{"compound": "CrRhCl6", "space_group": "C2", "method": "r2SCAN+U+rVV10", "site-averaged Cr spin moment (incl. induced contributions) [μ_B]": 3}
{"compound": "rubidium zinc chromium chloride (RbZnCrCl6)", "space_group": "P312, #149", "method": "r2SCAN+U+rVV10", "site-averaged Cr spin moment (incl. induced contributions) [μ_B]": 3}
{"compound": "cobalt antimonate", "space_group": "P42/mnm, #136", "method": "r2SCAN+U", "site-averaged Co spin moment (incl. induced contributions) [μ_B]": 3}
{"compound": "thallium cobalt fluoride (Tl2CoF4)", "space_group": "C2/m, #12", "method": "r2SCAN+U", "site-averaged Co spin moment (incl. induced contributions) [μ_B]": 3}
{"compound": "Cl1 Cu1 H3 O3 Zn1", "space_group": "P21/m, #11", "method": "r2SCAN+U+rVV10", "site-averaged Cu spin moment (incl. induced contributions) [μ_B]": 1}
{"compound": "cesium strontium iron fluoride (CsSrFeF6)", "space_group": "Imma, #74", "method": "r2SCAN+U", "site-averaged Fe spin moment (incl. induced contributions) [μ_B]": 5}
{"compound": "rubidium sodium chromium fluoride (RbNa2CrF6)", "space_group": "P21/c, #14", "method": "r2SCAN+U", "site-averaged Cr spin moment (incl. induced contributions) [μ_B]": 3}
{"compound": "La3Fe2Si4", "space_group": "C2/m", "method": "r2SCAN", "site-averaged Fe spin moment (incl. induced contributions) [μ_B]": 2.25}
{"compound": "strontium manganese sulfide (Sr2MnS3)", "space_group": "Pnma, #62", "method": "r2SCAN", "site-averaged Mn spin moment (incl. induced contributions) [μ_B]": 4.91}
{"compound": "cesium thallium manganese chloride (Cs2TlMnCl6)", "space_group": "Fm-3m, #225", "method": "r2SCAN", "site-averaged Mn spin moment (incl. induced contributions) [μ_B]": 4.13}
{"compound": "Br4 Ga2 I4 Mn1", "space_group": "C2/m, #12", "method": "r2SCAN+U+rVV10", "site-averaged Mn spin moment (incl. induced contributions) [μ_B]": 5}
{"compound": "Nb-V-Ni compound NbVNi2", "space_group": "P4/mmm, #123", "method": "r2SCAN", "remark": "With all its spins parallel, the crystal lies 17 meV per spin above this order in r2SCAN, which is far less than in the model. So its spins don't follow the model, and none of these values can be relied on", "site-averaged V spin moment (incl. induced contributions) [μ_B]": 1.18}
{"compound": "CsCoRhSe3", "space_group": "P21/m", "method": "r2SCAN", "remark": "With all its spins parallel, the crystal lies 69 meV per spin above this order in r2SCAN+rVV10, which is far more than in the model. So its spins don't follow the model, and none of these values can be relied on", "site-averaged Co spin moment (incl. induced contributions) [μ_B]": 2.69}
{"compound": "barium nickel osmium oxide (Ba4NiOs2O12)", "space_group": "R-3m, #166", "method": "r2SCAN", "site-averaged Ni spin moment (incl. induced contributions) [μ_B]": 2.01, "site-averaged Os spin moment (incl. induced contributions) [μ_B]": 0.98}
{"compound": "NiCu", "space_group": "P-6m2", "method": "r2SCAN", "site-averaged Ni spin moment (incl. induced contributions) [μ_B]": 0.38}
{"compound": "zirconium manganese germanide (Zr6MnGe2)", "space_group": "P-62m, #189", "method": "r2SCAN", "site-averaged Mn spin moment (incl. induced contributions) [μ_B]": 2.28}
{"compound": "magnesium iron arsenide (MgFeAs)", "space_group": "P4/nmm, #129", "method": "r2SCAN", "site-averaged Fe spin moment (incl. induced contributions) [μ_B]": 2.94}
{"compound": "silver cobalt fluoride (AgCoF4)", "space_group": "C2/m, #12", "method": "r2SCAN+U", "site-averaged Co spin moment (incl. induced contributions) [μ_B]": 4}
{"compound": "F2 H3 Mn1 O8 P2 Rb2", "space_group": "P21, #4", "method": "r2SCAN+U", "site-averaged Mn spin moment (incl. induced contributions) [μ_B]": 4}
{"compound": "C10H20MnO12", "space_group": "P-1, #2", "method": "r2SCAN+U+rVV10", "site-averaged Mn spin moment (incl. induced contributions) [μ_B]": 5}
{"compound": "silver iron sulfide", "space_group": "I-42d, #122", "method": "r2SCAN", "site-averaged Fe spin moment (incl. induced contributions) [μ_B]": 4.25}
{"compound": "iron gold chromium sulfide (FeAu2CrS4)", "space_group": "P-3m1, #164", "method": "r2SCAN", "site-averaged Fe spin moment (incl. induced contributions) [μ_B]": 1.03, "site-averaged Cr spin moment (incl. induced contributions) [μ_B]": 2.89}
{"compound": "strontium ruthenium fluoride (SrRuF5)", "space_group": "C2/c, #15", "method": "r2SCAN", "site-averaged Ru spin moment (incl. induced contributions) [μ_B]": 1}
{"compound": "NaMnSeS", "space_group": "Pmmn", "method": "r2SCAN", "site-averaged Mn spin moment (incl. induced contributions) [μ_B]": 3.89}